{"formula": "orthorhombic FeCo5 (010) surface", "sg": "Cmmm, No. 65", "case": "21.0-Å-thick slab", "xc": "r²SCAN", "average nearest-neighbor distance [Å]": 2.462, "slab thickness between the outermost nuclei [Å]": 19.57, "smallest interatomic separation [Å]": 2.434}